Calculated properties

Formula	Symmetry	System	Theory	Result
rhombohedral RuPt<sub>2</sub>AgRh<sub>4</sub>	R-3m	-	MACE-MPA-0 (machine-learned potential)	E<sub>form</sub> 0.32 eV/atom
tetragonal Pd<sub>12</sub>InSn<sub>2</sub>	I4/m	-	PET-OMAD-S (machine-learned potential)	E<sub>form</sub> -0.42 eV/atom
PbAs	C2/m	-	rev-vdW-DF2	electronic density of states near the Fermi level (within about 0.4 eV) 0.271 states/eV per atom
tetragonal Mo<sub>3</sub>B<sub>2</sub>	P4/mbm	-	PBEsol	calculated band gap E<sub>g</sub> 0.00 eV
trigonal Ru<sub>5</sub>Ni<sub>2</sub>Ge<sub>4</sub>	P3m1	-	PBEsol	average volume per atom 13.7 Å^3/atom
orthorhombic Ca<sub>2</sub>PtAu	Amm2	+2.4% uniaxial strain along [100]	HSE06	electronic density of states near the Fermi level (within about 0.2 eV) 0.330 states/eV per atom; average Fermi velocity 6.967 10⁵ m/s; longitudinal stress in uniaxial tension (+) or compression (−) 1.532 GPa
orthorhombic Hf<sub>2</sub>ZrTi<sub>3</sub>Sn<sub>3</sub>	Amm2	-	optB88-vdW	electronic density of states near the Fermi level (within about 0.2 eV) 0.641 states/eV per atom
monoclinic La<sub>3</sub>Zn<sub>2</sub>Hg<sub>4</sub>	C2/m	-	SevenNet-0 (machine-learned potential)	E<sub>form</sub> -0.46 eV/atom